Calculated properties

1. copper nickel oxide (CuNi₃O₆) [Cmmm, No. 65]: r²SCAN average C_abs/V of a small sphere in water (λ = 400–700 nm) 18.9 μm² per μm³
2. Cu4MnTe4 [C2/m], wavelength: 633, thickness: 10: r²SCAN average C_abs/V of a small sphere in water (λ = 400–700 nm) 14.6 μm² per μm³, average C_abs/V of a small sphere in water (λ = 700–1350 nm) 13.7 μm² per μm³, avg. imaginary dielectric constant from band-to-band transitions (800–2500 nm) 12.2
3. samarium manganese silicide (SmMnSi) [P4/nmm, No. 129]: r²SCAN average C_abs/V of a small sphere in water (λ = 400–700 nm) 15.4 μm² per μm³
4. lanthanum indium oxide (La₄In₂O) [I4/mmm, No. 139], wavelength: 633, thickness: 10: PBEsol average C_abs/V of a small sphere in water (λ = 400–700 nm) 26.0 μm² per μm³, average C_abs/V of a small sphere in water (λ = 700–1350 nm) 6.0 μm² per μm³, avg. imaginary dielectric constant from band-to-band transitions (800–2500 nm) 33.8
5. C1 Sb2 Sc4 [I4/mmm, No. 139], wavelength: 633, thickness: 10: PBEsol average C_abs/V of a small sphere in water (λ = 400–700 nm) 11.9 μm² per μm³, average C_abs/V of a small sphere in water (λ = 700–1350 nm) 9.2 μm² per μm³, avg. imaginary dielectric constant from band-to-band transitions (800–2500 nm) 23.6